Calculated properties

Calculations on tetradymite-type Bi2Te2Se (uniaxial strain ∥ [1-100]: +1.5%, transverse dimensions constant) with MACE-MPA-0+D3(BJ) (machine-learned potential) yield an energy relative to the unstrained cell of 1.562 meV/atom and a uniaxial stress, positive in tension of 1.018 GPa.
Calculations on Ga2Sn4BiAs (space group Aem2) (biaxially strained by +1.2% in the (001) plane) with PET-OMat-S (machine-learned potential) yield an energy relative to the unstrained cell of 1.520 meV/atom and a mean in-plane stress, positive in tension of 0.627 GPa.
With PET-OMAD-S (machine-learned potential), we obtain for Ta5W3 (space group P4/mmm) (under uniaxial strain of -2.4% in the [001] direction) an energy relative to the unstrained cell of 4.782 meV/atom and a uniaxial stress, positive in tension of -3.808 GPa.
With rev-vdW-DF2, we obtain for SiCl3 (space group R-3) (+1.5% shear strain between [1-100] and [11-20]) an energy relative to the unstrained cell of 0.141 meV/atom and a shear stress of 0.110 GPa.
Calculations on OsCl4 (space group Cmmm) (biaxially strained by +1% in the (001) plane) with PET-OMat-S+D3(BJ) (machine-learned potential) yield an energy relative to the unstrained cell of 0.146 meV/atom and a mean in-plane stress, positive in tension of 0.065 GPa.
With MACE-MPA-0 (machine-learned potential), we obtain for TiNi2Si6 (space group Immm) (-1% biaxial strain in the (010) plane) an energy relative to the unstrained cell of 1.109 meV/atom and a mean in-plane stress, positive in tension of -1.267 GPa.
With PET-OMat-S (machine-learned potential), we obtain for Zr4P3O (space group Cmmm) (+3.6% shear, axes [001] and [010]) an energy relative to the unstrained cell of 2.903 meV/atom and a shear stress of 1.529 GPa.
Calculations on Sr2Pd4As3Pb (space group P-4m2) (biaxially strained by -2.25% in the (110) plane) with r²SCAN (remark: doubtful) yield an energy relative to the unstrained cell of 7.430 meV/atom.
Calculations on Al3B3N3SbP2 (space group P31m) (biaxially strained by -0.75% in the (0001) plane) with PET-OMat-S (machine-learned potential) yield an energy relative to the unstrained cell of 1.664 meV/atom and a mean in-plane stress, positive in tension of -2.796 GPa.
With r²SCAN, we obtain for Ca3SiO (space group Imma) (under uniaxial strain of +0.5% in the [010] direction) an energy relative to the unstrained cell of 0.164 meV/atom and a uniaxial stress, positive in tension of 0.613 GPa.
Calculations on Mg2Pt4B (space group Cmmm) (-1% biaxial strain in the (001) plane) with PET-OMAD-S (machine-learned potential) yield an energy relative to the unstrained cell of 3.243 meV/atom and a mean in-plane stress, positive in tension of -3.604 GPa.
With MACE-MPA-0 (machine-learned potential), we obtain for RbFeGaF6 (space group P312) (+3.6% shear strain between [0001] and [1-100]) an energy relative to the unstrained cell of 0.806 meV/atom and a shear stress of 0.406 GPa.